First-principles data

formula, symmetry, system, functional, remark, result
Cd2SSe, I41/amd, "(110) surface, 7.8 Å film", DFT (r2SCAN), -, ionization energy 5.31 eV
NiBaO2, -, "thin film exposing the (100) face, about 14 Å thick", hybrid DFT (HSE06), -, theoretical minimum direct band gap 1.550 eV
Nb2Co, I4/mcm, "(101) surface, 5.7 Å film", r2SCAN+rVV10, -, E_vac − E_F 4.22 eV
AmRbO2F2(11-20), R-3m, 6.3 Å film, LDA+U, -, E_vac − E_CBM 3.97 eV
Ga3InN2As2, R3m, "N-site O (next to 4 Ga), 25% O", GAM, doubtful, M_tot per cell 0.232 Bohr magnetons; maximum local spin moment 0.070 Bohr magnetons
BaZn2O3, Immm, "In substituting for Zn, 5.56% In", r2SCAN+D3(BJ), -, theoretical max. energy gap near E_F 1.939 eV; theoretical ε(lowest unoccupied) − ε(highest occupied) 0.000 eV
β-B3Si, -, "Si-site vanadium (site 1 of 2), 1 in 8", N12, -, M_tot per cell 1 Bohr magnetons; maximum local spin moment 0.726 Bohr magnetons
ScPdAg, Cmcm, -, SevenNet-0 (machine-learned potential), without LO-TO splitting, top zone-centre optical mode 224 1/cm
CuAgF3, Pnma, -, DFT (r2SCAN), doubtful: it relaxed to a cell whose proportions differ from the given one's by over 8%, maximum local spin moment 0.785 Bohr magnetons
Mg3SeTe2(010), Cc, 13.3 Å film, HSEsol, -, ionization energy 6.34 eV
Ni2MgO5, C2221, "neutral Mg self-interstitial, 32-atom cell", DFT (r2SCAN), -, maximum change in position of a host atom 1.114 Å
V2SnPtSe8, C2/m, "two-dimensional crystal, 1 layer", rVV10, -, cleavage energy 0.48 J m⁻²
RhMgSb(110), F-43m, 13.1 Å film, HISS, doubtful: it includes the strain energy of another functional's geometry, surface energy γ 1.02 J m⁻²
AlGaIn4Sb6, C2, "In-site Cd (site 2 of 4), 1 in 12", HISS, -, mean density of states in a window of roughly ±0.4 eV centred on E_F 0.316 states/eV per atom
BaIn3Bi, I4mm, "(100) surface, 9.8 Å film", hybrid DFT (HSE06), "doubtful: the cells may differ in a second way, such as a distortion that only some of them made, so their differences needn't come from the stated change", E_vac − E_F 3.67 eV
Ag6LaBa2(10-10), P6/mmm, 14.4 Å film, hybrid DFT (HSE06), -, mean density of states in a window of roughly ±0.2 eV centred on E_F 0.523 states/eV per atom
CaIrSn, P31m, "neutral Ir vacancy (next to 3 Ca and 6 Sn), 27-atom cell", DFT (PBEsol), -, mean density of states in a window of roughly ±0.4 eV centred on E_F 0.571 states/eV per atom
BaZnGa, P-6m2, "neutral Zn interstitial, 24-atom cell, from the pure elements", WC, doubtful: it includes the strain energy of another functional's geometry, defect formation energy 0.26 eV
BiGaCsH(11-20), P3m1, 6.8 Å film, HISS, doubtful: it includes the strain energy of another functional's geometry, surface energy γ 0.31 J m⁻²
AlInSr6(100), I4/mmm, 5.7 Å film, DFT (LDA), doubtful, mean density of states in a window of roughly ±0.2 eV centred on E_F 1.121 states/eV per atom
MgZn2S2Te, Imm2, -, TASK, -, electron effective mass 0.26 m₀
NiNb4As, P4/mcc, "Nb-site Ti, 1 in 16", DFT (PBEsol), -, mean density of states in a window of roughly ±0.4 eV centred on E_F 0.889 states/eV per atom
MoTa3Si2C6, P3m1, "neutral Ta-site vacancy (site 1 of 3), 48-atom cell, from the pure elements", DFT (PBEsol), -, defect formation energy 4.42 eV
Ni2Co3Fe, P3m1, -, SevenNet-0 (machine-learned potential), without LO-TO splitting, top zone-centre optical mode 318 1/cm